DFT results

1. penetration of atomic chlorine into the silicon-terminated (111) surface of C54-phase TiSi₂, axes a < b < c, 1.5 Cl atoms/nm², from its most stable site on the surface to that 2.15 to 4.3 Å deep: rev-vdW-DF2 (remark: not checked against measurements; the clean surface is partly reconstructed; the saddle leads to a state with a displaced host atom) overall barrier (without zero-point energy) 4.88 eV, zero-point correction to the barrier 0 eV
2. α-quartz SiO2(10-10) with 7.6 vicinal silanols per nm², etch step (*O)2Si(OH)2 + H2O(g) + H2O(g) → (*O)Si(OH)3 + *OH + H2O(g) (H2O breaking the Si-O back bond, with a second H2O as the proton's relay; once the site has reacted with 1 H2O), 1.31 nm² cell: RPBE//r2SCAN+rVV10 (remark: r2SCAN+rVV10 missed its lab check on barriers; a higher saddle may lie on the way) activation barrier (from the adsorbed state) 1.88 eV, transition-state energy (relative to the separated reactants) 1.29 eV, reverse barrier (from the adsorbed products) 0.74 eV
3. m-zirconia, N(O) defect, on O bonded to 3 Zr at 2.09 Å on average, magnetization 1 μB per cell at charge +4 and 0 μB per cell at charge +3, not the lowest-energy form at charge +3: HISS (remark: it has rearranged away from the named sites; one charge is never the lowest (negative U); the host also self-traps holes; such barriers missed their lab check, and real ones can be far lower) classical capture barrier from the configuration-coordinate curves (hole capture at charge +3) 0.04 eV, Marcus capture barrier (hole capture at charge +3) 0.04 eV
4. monolayer MoS₂ with 1.4 × 10¹⁴ cm⁻² of adsorbed hydrogen, reaction 1/2 H2(g) → H(surface), surface unit cell of 1.40 nm²: RPBE//r2SCAN+rVV10 (remark: not checked against measurements) mean reaction energy (from zero up to this coverage) 1.42 eV
5. bilayer of GaSe-type GaInS2 (S-Ga-In-S from the bottom) on ZrS2 sliding from AbC AbbA to AbC BccB stacking, registry given bottom first, anions in caps, strained to a shared lattice constant a: DFT (LDA) (remark: not checked against measurements; the LDA lacks long-range dispersion) interlayer binding energy (in AbC AbbA stacking) 11.28 meV/Å²
6. the reaction 1/2 [Cu(Me-amd)]2(g) + 7/6 [AlCl3]2(g) + 7/2 H2(g) → CuAl2(s) + 1/3 AlH2(Me-amd)(g) + 2/3 CH3CHNCH3(g) + 2/3 HCN(g) + 7 HCl(g), Me-amd: N,N'-dimethylacetamidinate: optB88-vdW//rev-vdW-DF2 (remark: this method missed its lab check, putting depositions too far uphill) electronic reaction energy 9.17 eV, reaction free energy with each gas at 1 bar (200 °C) 6.28 eV, reaction free energy with each gas at 1 bar (300 °C) 5.72 eV, reaction free energy with each gas at 1 bar (400 °C) 5.17 eV
7. amorphous oxide of In and Zn in the atomic ratio 5:1, Zn atom (neighbours O at 1.95, 1.97, 2.01 and 2.02 Å; nearest metal Zn at 3.01 Å; 2.14 Å from the defect) at an O vacancy (charge +2; the missing O was bonded to 1 In and 2 Zn; nearest metals Zn at 2.0 Å, Zn at 2.1 Å, In at 2.3 Å, Zn at 3.2 Å and In at 3.6 Å): HSE06 on r2SCAN geometries (remark: such values missed their lab check; a learned potential made the glass) quadrupole coupling C_Q of ⁶⁷Zn 33.6 MHz, field-gradient asymmetry η 0.49
8. amorphous-phase In₂O₃, In atom (bonded to 6 O at 2.09 to 2.32 Å), sample 5, generated by quenching, no defect introduced: r2SCAN with semicore states (remark: such values missed their lab check, which had only other elements; a learned potential made the glass) quadrupole coupling C_Q of ¹¹⁵In 90 MHz